Calculations on an O atom (of a hydroxyl; neighbours Ga at 1.89 Å (which has 4 O), In at 2.17 Å (5 O); H at 0.977 Å; 0.98 Å from the defect) at interstitial H (charge +1; as a hydroxyl; nearest metals Ga at 2.5 Å, Ga at 2.7 Å, In at 2.8 Å, Ga at 3.3 Å and Ga at 3.9 Å) in reduced-density amorphous InGaZnO4 (ρ = 4.75 g cm⁻³) (smeared by 1 eV, energy axis anchored to the peak position measured for ZnO) with r²SCAN with a full core hole (remark: such values missed their lab check; a learned potential made the glass; includes a lasting rearrangement of the glass) yield a leading-edge position of the O K-edge XAS at σ_abs = 0.25 Mb of 533.33 eV, a centroid energy of the O K-edge absorption spectrum between 528 and 548 eV of 539.51 eV, an energy of the 1st of 3 peaks in the oxygen K-edge X-ray absorption spectrum of 536.8 eV, an O K-edge absorption peak energy (2nd of 3 peaks) of 539.0 eV and an energy position of peak 3 of 3 in the O K-edge absorption spectrum of 546.6 eV.